{"compound": "amorphous SiO2 with 4.1 OH/nm²", "system": "reaction O-H* + SiHCl3 → O-SiHCl2* + HCl, cell footprint 1.45 nm², gas pressure set to 10 Pa", "method": "transition-state theory on rev-vdW-DF2//r2SCAN+rVV10", "remark": "this method missed its lab check on sticking probabilities; a lower path may exist; one patch of a glass that a learned potential made; the adsorbed and transition states count from slightly different forms of the surface; the reference surface relaxed to a lower form; the slab has a lower form", "Arrhenius activation energy of the reaction from the adsorbed state (250 °C) [eV]": 0.86, "log10 of the rate constant of the reaction from the adsorbed state in s⁻¹ (250 °C)": 2.7}
{"compound": "bare W(110) surface", "system": "reaction Hf(MeCp)2Me(OMe) → C14H19HfO* + H* (by C-H scission; Hf(MeCp)2Me(OMe) = methoxo(methyl)bis(methylcyclopentadienyl)hafnium) at a full inhibitor layer of aniline (bound by aniline → C6H6N* + ½ H2; 2.7 per nm²), cell footprint 1.48 nm², gas pressure set to 10 Pa", "method": "transition-state theory on r2SCAN+rVV10", "remark": "not checked against measurements; with estimated vibrations", "Arrhenius activation energy of the reaction from the adsorbed state (250 °C) [eV]": 0.62, "log10 of the prefactor of the reaction from the adsorbed state in s⁻¹ (250 °C)": 10.7, "log10 of the rate constant of the reaction from the adsorbed state in s⁻¹ (250 °C)": 4.7, "log10 of the reverse rate constant in s⁻¹ (250 °C)": 3.8, "log10 of the reaction probability per collision (250 °C)": -5.5}
{"compound": "p(2×2) asymmetric-dimer structure of clean Ge(100)", "system": "reaction SiCl4 → SiCl3* + Cl*, cell footprint 1.28 nm², gas pressure set to 10 Pa", "method": "transition-state theory on optB88-vdW//r2SCAN+rVV10", "remark": "r2SCAN+rVV10 missed its lab check on sticking probabilities; a lower path may exist", "Arrhenius activation energy of the reaction from the adsorbed state (250 °C) [eV]": 0.49, "log10 of the rate constant of the reaction from the adsorbed state in s⁻¹ (250 °C)": 7.2, "log10 of the reverse rate constant in s⁻¹ (250 °C)": -2.8, "log10 of the reaction probability per collision (250 °C)": -4.4}
{"compound": "amorphous HfO2 with 6.7 OH/nm²", "system": "reaction O-H* + ZnEt2 → O-ZnEt* + C2H6 (ZnEt2 = diethylzinc) at a full inhibitor layer of butanethiol (bound by BuSH + OH* → C4H9S* + H2O; 3.3 per nm²), cell footprint 1.19 nm², gas pressure set to 10 Pa", "method": "transition-state theory on rev-vdW-DF2//r2SCAN+rVV10", "remark": "not checked against measurements; one patch of a glass that a learned potential made; with estimated vibrations", "Arrhenius activation energy of the reaction from the adsorbed state (250 °C) [eV]": 0.37, "log10 of the rate constant of the reaction from the adsorbed state in s⁻¹ (250 °C)": 9.6, "log10 of the reverse rate constant in s⁻¹ (250 °C)": 0.3, "log10 of the reaction probability per collision (250 °C)": -4.6}
{"compound": "Si0.5Ge0.5(100)-(2×1), with one Cl on each dimer atom", "system": "reaction SiCl4 → SiCl3* + Cl* (opening one of the surface's Si-Ge bonds), 1.22 nm² cell, gas at 10 Pa", "method": "transition-state theory on r2SCAN+rVV10", "remark": "this method missed its lab check on sticking probabilities; one random arrangement of the alloy", "Arrhenius activation energy of the reaction from the adsorbed state (250 °C) [eV]": 3.13, "log10 of the prefactor of the reaction from the adsorbed state in s⁻¹ (250 °C)": 12.2, "log10 of the rate constant of the reaction from the adsorbed state in s⁻¹ (250 °C)": -18.0, "log10 of the reverse rate constant in s⁻¹ (250 °C)": -0.9, "log10 of the forward rate per site in s⁻¹, ignoring the reverse reaction (250 °C)": -27.7}
{"compound": "pristine (100) surface of TiN", "system": "reaction [C2H5S]* + Mo(CO)6 → [C2H5S]Mo(CO)5* + CO at a full inhibitor layer of ethanethiol (bound by EtSH → C2H5S* + ½ H2; 5.0 per nm²), cell footprint 1.78 nm², gas pressure set to 10 Pa", "method": "transition-state theory on rev-vdW-DF2//r2SCAN+rVV10", "remark": "not checked against measurements; an unconfirmed saddle; its electronic state is in doubt; other bonds change too; with estimated vibrations", "Arrhenius activation energy of the reaction from the adsorbed state (250 °C) [eV]": 1.62, "log10 of the rate constant of the reaction from the adsorbed state in s⁻¹ (250 °C)": -4.9}
{"compound": "Ru(0001)-(2×2)-O (0.25 ML, hcp sites)", "system": "reaction [C4H9S]* + HfCl4 → Cl* + [C4H9S]HfCl3 at a full inhibitor layer of butanethiol (bound by BuSH → C4H9S* + ½ H2; 5.7 per nm²), cell footprint 1.76 nm², gas pressure set to 10 Pa", "method": "transition-state theory on r2SCAN+rVV10", "remark": "not checked against measurements; from a constrained structure, not a true saddle; the top may be a constrained point on the way into the layer; with estimated vibrations", "Arrhenius activation energy of the reaction from the adsorbed state (250 °C) [eV]": 2.22, "log10 of the prefactor of the reaction from the adsorbed state in s⁻¹ (250 °C)": 12.1, "log10 of the rate constant of the reaction from the adsorbed state in s⁻¹ (250 °C)": -9.4, "log10 of the reaction probability per collision (250 °C)": -23.5}
{"compound": "amorphous WO3 with 4.1 OH per nm² (a model of tungsten's native oxide), carrying the product of O-H* + Mo(NMe2)4 → O-Mo(NMe2)3* + HNMe2", "system": "reaction Mo(NMe2)3* + H2 → MoH(NMe2)2* + HNMe2, cell footprint 1.46 nm², gas pressure set to 10 Pa", "method": "transition-state theory on HSE06-D3(BJ)//r2SCAN+rVV10", "remark": "not checked against measurements; one patch of a glass that a learned potential made; the precursor's own reaction is doubtful", "Arrhenius activation energy of the reaction from the adsorbed state (250 °C) [eV]": 1.01, "log10 of the rate constant of the reaction from the adsorbed state in s⁻¹ (250 °C)": 0.2, "log10 of the reverse rate constant in s⁻¹ (250 °C)": 3.3, "Arrhenius activation energy of desorption of the gaseous product (250 °C) [eV]": 0.88, "log10 of the rate constant of desorption of the gaseous product in s⁻¹ (250 °C)": 8.9, "log10 of the reaction probability per collision (250 °C)": -12.3}
{"compound": "unpassivated (010)-oriented NiSi (Pnma axes, with b the smallest lattice constant)", "system": "reaction Hf(NMe2)4 → C8H23HfN4* + H* (by C-H scission; Hf(NMe2)4 = tetrakis(dimethylamido)hafnium), cell footprint 1.13 nm², gas pressure set to 10 Pa", "method": "transition-state theory on r2SCAN+rVV10", "remark": "this method missed its lab check on sticking probabilities; crowded by its periodic images; the slab has a lower form; with estimated vibrations", "Arrhenius activation energy of the reaction from the adsorbed state (250 °C) [eV]": 1.10, "log10 of the prefactor of the reaction from the adsorbed state in s⁻¹ (250 °C)": 12.4, "log10 of the rate constant of the reaction from the adsorbed state in s⁻¹ (250 °C)": 1.8, "log10 of the reverse rate constant in s⁻¹ (250 °C)": 8.6, "log10 of the reaction probability per collision (250 °C)": 0.0}
{"compound": "amorphous Si3N4 with 4.3 NH2 and 4.3 NH per 100 Å² of surface", "system": "reaction C11H19O2* + H2O → Hthd + OH* at a full inhibitor layer of 2,2,6,6-tetramethyl-3,5-heptanedione (enol) (bound by Hthd + NH2* → C11H19O2* + NH3; 1.7 per nm²), cell footprint 1.16 nm², gas pressure set to 10 Pa", "method": "transition-state theory on r2SCAN+rVV10", "remark": "this method missed its lab check on layers' densities and losses; crowded by its periodic images; its edge-sharing tetrahedra may be unusually reactive; one patch of a glass that a learned potential made; the slab has a lower form", "Arrhenius activation energy of the reaction from the adsorbed state (250 °C) [eV]": 0.80, "log10 of the prefactor of the reaction from the adsorbed state in s⁻¹ (250 °C)": 10.8, "log10 of the rate constant of the reaction from the adsorbed state in s⁻¹ (250 °C)": 3.1}
{"compound": "bare Mo(110) surface", "system": "reaction Si(OH)(OtBu)3 → Si(OtBu)3* + OH* (Si(OH)(OtBu)3 = tris(tert-butoxy)(hydroxy)silane) at a full inhibitor layer of (dimethylamino)trimethylsilane (bound by SiMe3(NMe2) → SiC5H14N* + ½ H2; 2.0 per nm²), cell footprint 1.54 nm², gas pressure set to 10 Pa", "method": "transition-state theory on optB88-vdW//r2SCAN+rVV10", "remark": "not checked against measurements; from a constrained structure, not a true saddle; the inhibitors move aside, over an unknown barrier; with estimated vibrations", "Arrhenius activation energy of the reaction from the adsorbed state (250 °C) [eV]": 1.58, "log10 of the rate constant of the reaction from the adsorbed state in s⁻¹ (250 °C)": -3.0, "log10 of the reaction probability per collision (250 °C)": -14.3}
{"compound": "bare Co(0001) surface", "system": "reaction CoCp(CO)2 → Co(C5H5)(CO)* + CO* (CoCp(CO)2 = dicarbonyl(cyclopentadienyl)cobalt) at a full inhibitor layer of aniline (bound by aniline → C6H6N* + ½ H2; 2.0 per nm²), cell footprint 1.47 nm², gas pressure set to 10 Pa", "method": "transition-state theory on optB88-vdW//r2SCAN+rVV10", "remark": "not checked against measurements; from a constrained structure, not a true saddle; the inhibitors move aside, over an unknown barrier; the top may be a constrained point on the way into the layer; with estimated vibrations", "Arrhenius activation energy of the reaction from the adsorbed state (250 °C) [eV]": 0.56, "log10 of the rate constant of the reaction from the adsorbed state in s⁻¹ (250 °C)": 6.7, "log10 of the reverse rate constant in s⁻¹ (250 °C)": -11.2, "log10 of the reaction probability per collision (250 °C)": -2.6}